Calculated properties

[HSE06] Ag2NiVS4 (P-42m): calculated least direct gap = 1.66 eV
[HSE06] silver copper fluoride AgCuF3 (P-1): calculated least direct gap = 3.78 eV